DFT results

Crystal & Symmetry & System & Theory & Result \\
\hline
rhombohedral GeSe & R3m & - & PET-OMAD-S (machine-learned potential) & isotropic shear modulus μ (Hill approximation) 26.05 GPa; Hill-averaged Young's modulus 64.27 GPa; elastic stiffness c11 98.02 GPa; elastic stiffness c12 27.14 GPa; elastic stiffness c13 29.68 GPa; elastic stiffness c33 36.61 GPa \\
tetragonal LiCoAs & P4/nmm, #129 & (100) facet, film 9.4 angstroms in thickness & r²SCAN & density of states within about 0.2 eV of the Fermi energy 0.613 states/eV per atom \\